At the transition-state theory on rev-vdW-DF2//r2SCAN+rVV10 level, MoCl5 adsorbed on a full inhibitor layer of butanethiol (bound by BuSH + F* → C4H9S* + HF; 4.2 per nm²) on amorphous HfO₂ with 6.7 × 10¹⁴ F atoms/cm² (1.19 nm² periodic slab, gas held at 10 Pa) (remark: not checked against measurements; one patch of a glass that a learned potential made; the slab has a lower form; with estimated vibrations) shows a log10(θ) at adsorption-desorption equilibrium for the intact molecule, 400 °C, reactions ignored of -8.3.
At the r2SCAN+rVV10 level, the reaction [C6H5N]H* + Hf(NMe2)4 → [C6H5N]Hf(NMe2)3* + HNMe2 (Hf(NMe2)4 = tetrakis(dimethylamido)hafnium) at a full inhibitor layer of aniline (bound by aniline → C6H6N* + H*; 1.4 per nm²) on dehydrated amorphous SiO₂ with 1.4 free OH groups per nm² and strained, exposed Si atoms (supercell area of 1.45 nm²) (remark: not checked against measurements; a higher saddle may lie on the way; an unconfirmed saddle; one patch of a glass that a learned potential made; the slab has a lower form) shows a ΔE_TS (vs. separated reactants) of -0.38 eV and a transition-state energy relative to the adsorbed state of 1.51 eV.
According to r2SCAN+rVV10, H2 adsorbed on a full inhibitor layer of methanethiol (bound by MeSH → CH3S* + ½ H2; 6.3 per nm²) on clean Ru(0001) (supercell area of 1.57 nm²) has a closest approach of the molecule's H to any surface S atom of 3.09 Å and a net Bader charge of the adsorbed molecule of -0.02 e.
At the transition-state theory on r2SCAN+rVV10 level, the reaction Ru(dmbd)(CO)3 → C9H9O3Ru* + H* (by C-H scission; Ru(dmbd)(CO)3 = tricarbonyl(2,3-dimethylbutadiene)ruthenium) on NiSi(010) (bare, space group Pnma, shortest axis b) (1.13 nm² periodic slab, gas held at 10 Pa) (remark: this method missed its lab check on sticking probabilities; a lower path may exist; a lower, reacted state exists; the slab has a lower form) shows a log10 of the reverse rate constant in s⁻¹ at 250 °C of 3.4 and a log10 of the reactive sticking coefficient at 250 °C of 0.0.
According to optB88-vdW//r2SCAN+rVV10, the reaction [C6H6N]* + Ru(dmpd)2 → dmpd* + [C6H6N]Ru(dmpd) (Ru(dmpd)2 = bis(2,4-dimethylpentadienyl)ruthenium) at a full inhibitor layer of aniline (bound by aniline → C6H6N* + ½ H2; 5.4 per nm²), less one molecule per cell, on bare Cu(111) (1.48 nm² cell) (remark: not checked against measurements; a surface atom is drawn up, over an unknown barrier) has a ΔE, separated reactants → separated products of 3.15 eV.
At the transition-state theory on optB88-vdW//r2SCAN+rVV10 level, the reaction Ru(EtCp)2 → C14H17Ru* + H* (by C-H scission, on the surface's metal atoms; Ru(EtCp)2 = bis(ethylcyclopentadienyl)ruthenium) at a full inhibitor layer of aniline (bound by aniline → C6H6N* + ½ H2; 3.9 per nm²) on molybdenum (110) surface with an ordered (2×1) oxygen adlayer in three-fold hollows at half-monolayer coverage (1.82 nm² periodic slab, gas held at 10 Pa) (remark: not checked against measurements; with estimated vibrations) shows an activation energy for reaction out of the adsorbed state from the Arrhenius equation at 250 °C of 3.19 eV, a log10 of the forward rate constant from the adsorbed state (s⁻¹) at 250 °C of -17.2, a log10 of the reverse rate constant in s⁻¹ at 250 °C of 9.2 and a log10 of the reactive sticking coefficient at 250 °C of -28.2.
At the optB88-vdW//r2SCAN+rVV10 level, MoCl5 adsorbed on a full inhibitor layer of butylsilane (bound by SiH3(nBu) → SiC4H11* + ½ H2; 5.6 per nm²), less one molecule per cell, on pristine (100) surface of TiN (supercell area of 1.78 nm²) (remark: not checked against measurements; the adsorbed precursor is ionized, so this holds only at about one per cell) shows a molecular E_ads, negative for exothermic adsorption of -1.18 eV.
According to HSE06-D3(BJ)//r2SCAN+rVV10, the reaction [C6H5O]* + Ru(EtCp)2 → EtCp* + [C6H5O]Ru(EtCp) (Ru(EtCp)2 = bis(ethylcyclopentadienyl)ruthenium) at a full inhibitor layer of phenol (bound by phenol → C6H5O* + H*; 1.7 per nm²), less one molecule per cell, on amorphous Si₃N₄ with 4.3×10¹⁴ cm⁻² NH₂ and 4.3×10¹⁴ cm⁻² NH (supercell area of 1.16 nm²) (remark: not checked against measurements; from a constrained structure, not a true saddle; its edge-sharing tetrahedra may be unusually reactive; one patch of a glass that a learned potential made; the slab has a lower form) has a ΔE_TS (vs. separated reactants) of 4.50 eV and a transition-state energy relative to the adsorbed state of 5.86 eV.
At the transition-state theory on rev-vdW-DF2//r2SCAN+rVV10 level, the reaction HfCl4 → HfCl3* + Cl* at a full inhibitor layer of (dimethylamino)dimethyl(3,3,3-trifluoropropyl)silane (bound by SiMe2(C2H4CF3)(NMe2) → SiC6H13NF3* + CH3*; 1.3 per nm²) on clean W(110) (1.48 nm² periodic slab, gas held at 10 Pa) (remark: not checked against measurements; the inhibitors move aside, over an unknown barrier; with estimated vibrations) shows an activation energy for reaction out of the adsorbed state from the Arrhenius equation at 250 °C of 0.15 eV, a log10 of the forward rate constant from the adsorbed state (s⁻¹) at 250 °C of 11.7, a log10 of the reverse rate constant in s⁻¹ at 250 °C of 11.4 and a log10 of the forward turnover frequency in s⁻¹ at 250 °C, neglecting the reverse reaction of 4.1.
According to rev-vdW-DF2//r2SCAN+rVV10, the reaction Ru(acac)2(CO)2 → Ru(acac)2(CO)* + CO* (Ru(acac)2(CO)2 = bis(acetylacetonato)dicarbonylruthenium) on clean Co(0001) (supercell area of 1.47 nm²) (remark: not checked against measurements) has a ΔE_rxn (separated reactants → adsorbed products) of -2.77 eV.
According to transition-state theory on ωB97M-V//r2SCAN+rVV10, the reaction O-[C5H13O2Si]* + HfCl4 → O-HfCl3* + [C5H13O2Si]Cl* at a full inhibitor layer of trimethoxy(propyl)silane (bound by Si(nPr)(OMe)3 + H* → SiC5H13O2* + CH4O; 2.0 per nm²) on amorphous TiO₂ with 4.1 OH/nm² (1.46 nm² periodic slab, gas held at 10 Pa) (remark: not checked against measurements; from a constrained structure, not a true saddle; one patch of a glass that a learned potential made; the product can fall back, so it assumes a further step that takes 1 s; the top may be a constrained point on the way into the layer; with estimated vibrations) has a log10 of the site-normalised net rate (s⁻¹) at 350 °C, parallel reactions not considered of -8.5.
At the HSE06-D3(BJ)//r2SCAN+rVV10 level, (1-ethyl-1,4-cyclohexadiene)(ethylbenzene)ruthenium adsorbed on native oxide of molybdenum, modeled as amorphous MoO₃ with 4.1 OH per nm² (supercell area of 1.46 nm²) (remark: not checked against measurements; one patch of a glass that a learned potential made) shows a molecular E_ads, negative for exothermic adsorption of -2.19 eV.